With HISS, we obtain for the Ga–Ni complex (Ga_Si–Ni_i) in Si (μ_tot(q = 0) = 1 μB, μ_tot(q = -1) = 0 μB) (remark: this method missed its lab check) an acceptor ionization energy (-1/0) of 0.96 eV and an acceptor level (-1/0) below Ec of 0.46 eV.
With r²SCAN, we obtain for an O atom (bonded to 3 In and 1 Zn; 3.56 Å from the defect) at an O vacancy (charge +2; the missing O was bonded to 4 In; nearest metals In at 2.4 Å, In at 2.4 Å, In at 2.7 Å, In at 2.9 Å and Zn at 3.6 Å) in amorphous In-Zn mixed oxide with a molar In-to-Zn ratio of 2:1 (remark: not checked against measurements; a learned potential made the glass; without the cell's charged background, about 0.2 eV higher per unit of positive charge; with the core hole its sign may differ) an initial-state O 1s core-level binding energy shift relative to the O average in the defect-free film of -0.05 eV and an initial-state oxygen 1s core-electron binding energy minus that of the same atom without the defect of 0.33 eV.
Calculations on an In atom (bonded to 5 O; 3.39 Å from the defect) at an O vacancy with one H 3.0 Å away (charge +1; as H on metal; the missing O was bonded to 2 In and 2 Ga; the metals nearest to the vacant site are In at 2.2 Å, Ga at 2.4 Å, Ga at 2.4 Å, In at 2.8 Å and Ga at 3.4 Å) in amorphous In-Ga oxide (In:Ga = 1:1) with r²SCAN (remark: not checked against measurements; a learned potential made the glass; without the cell's charged background, about 0.2 eV higher per unit of positive charge; with the core hole its sign may differ) yield an initial-state In 1s core-level binding energy shift relative to the In average in the defect-free film of 0.03 eV and an initial-state indium 1s core-electron binding energy minus that of the same atom without the defect of -0.12 eV.
Calculations on the reaction NiCp2* → Ni(Cp)* + (Cp)* on Ni/Si-terminated NiSi(111) precovered with 2.6 N(CH3)2 per nm² (in-plane cell area 1.54 nm²) with harmonic transition-state theory on r2SCAN+rVV10//rev-vdW-DF2 (remark: the same calculation in rev-vdW-DF2 missed its lab check on clean surfaces' barriers; only an estimate, as no saddle converged; may be too fast, as any rise to the separated fragments isn't counted) yield a base-10 logarithm of the forward reaction rate constant in s⁻¹ at 200 °C of 1.0, a base-10 logarithm of the forward reaction rate constant in s⁻¹ at 300 °C of 3.1 and a base-10 logarithm of the forward reaction rate constant in s⁻¹ at 400 °C of 4.5.
Calculations on a stepped Nb(110) surface with a single Cu adatom at a close-packed step with GGA-PBEsol (remark: the same calculation in r2SCAN+rVV10 missed its lab check on barriers) yield an Ed on the upper terrace (hop mechanism) of 0.298 eV, a step-edge diffusion barrier (hopping along the step's foot) of 0.347 eV, a step-descent barrier by hopping, from the upper step edge of 0.639 eV, an ESB for a descending hop (descent transition state relative to terrace transition state) of 0.454 eV, an exchange barrier for interlayer transport down the step, measured from the upper-edge site of 0.799 eV and an Ehrlich–Schwoebel barrier for exchange (step-descent saddle energy minus terrace saddle energy) of 0.614 eV.
Calculations on a B-on-In substitution (B_In) in InN (q = +1, S = 1/2, B relaxed off-site, no electron-phonon scattering, defect density 1e20 cm⁻³) with PBEsol (partly with r2SCAN force constants) + T-matrix and Boltzmann transport (remark: the same calculation in r2SCAN missed its lab check on dopants that give free carriers; the defect's scattering is probably a little low; leaves out scattering by the defect's spin or reorientation; from a small supercell, whose images affect the defect strongly; the host's gap nearly or wholly closes in this functional; sensitive to a small gap between the defect's levels) yield a mean defect-induced phonon scattering rate at 0.5 THz of 0.066 ns⁻¹, a mean defect-induced phonon scattering rate at 1 THz of 1.0 ns⁻¹, a mean defect-induced phonon scattering rate at 1.5 THz of 5.7 ns⁻¹, a mean defect-induced phonon scattering rate at 2 THz of 21 ns⁻¹, a mean defect-induced phonon scattering rate at 3 THz of 66 ns⁻¹ and a mean defect-induced phonon scattering rate at 4 THz of 79 ns⁻¹.
With r2SCAN+rVV10, we obtain for the band of the O-H stretch of OH bonded to Si (one mode per cell) at the reacting site after the step O-H* + Hf(OiPr)4 → O-Hf(OiPr)3* + iPrOH on (101)-oriented alpha-cristobalite SiO2 with 4.9 Q3 Si-OH surface sites per nm² (in-plane cell area of 1.6 nm²) (remark: not checked against measurements; the product may have lower forms) an absolute IR intensity A per cell (E-field perpendicular to the surface) of 7.8 km/mol.
Calculations on a stepped V(110) surface with a single Zr adatom at a close-packed step with r2SCAN+rVV10 yield a ΔE(terrace → step foot) of -0.649 eV.